DFT results

rhombohedral Cs4Sc3PaSe8 in R-3m / r²SCAN+rVV10 / volume 29.8 Å³/atom